According to HSE, Mo₁₃O₃₃ (space group C2) has an average volume per atom of 13.0 Å³/atom.
According to HSE, Tl₃SbS₃ (space group R3m) has a calculated E_gap of 1.94 eV. As measured, it has a band gap of 1.8 eV.